DFT results

| Crystal | System | Theory | Remark | Solute binding energy at the most stable site relative to an interstitial site in bulk Mo, negative if bound [eV] |
|---|---|---|---|---|
| N at the Σ3 (112)[1-10] symmetric tilt grain boundary in bcc Mo | one solute atom per 0.73 nm² | r²SCAN | this method missed its lab check | -1.46 |